Calculated properties

[r²SCAN] Au-Cu compound Au3Cu2 (R-3m, rhombohedral): energy of formation = 0.04 eV/atom
[LDA] Sc2TeSe (P4/mmm): energy of formation = -1.41 eV/atom
[PET-OMat-S (machine-learned potential)] V-Ni compound VNi (P4/nmm, tetragonal): energy of formation = -0.17 eV/atom
[rMS-RPBEl] calcium selenide Ca2Se3 (P-1, triclinic): energy of formation = -1.47 eV/atom